1. lutetium niobate (Pban, orthorhombic): Hartree-Fock lowest optical phonon frequency at Γ (imaginary shown as negative) 59.57 cm-1
2. VTi<sub>2</sub>SiC<sub>4</sub> (P3m1, trigonal), -1% uniaxial strain along [11-20]: PET-OMat-S (machine-learned potential) lowest optical phonon frequency at Γ (imaginary shown as negative) 93.20 cm-1
3. AgCu<sub>8</sub> (I4/mmm, tetragonal), +2.4% biaxial strain in the (001) plane: PET-OMAD-S (machine-learned potential) lowest optical phonon frequency at Γ (imaginary shown as negative) 65.12 cm-1
4. Cu2InGaSe2Te2 (C2): PBEsol lowest optical phonon frequency at Γ (imaginary shown as negative) 53.37 cm-1